DFT results

With an estimate of the branch point (r2SCAN), we obtain for BiGaGe7O18 [#2] a height of the branch point above the valence-band top of 2.61 eV.
Calculations on ScZrTiOs3 [#38] with r²SCAN yield a volume of 16.2 Å³ per atom.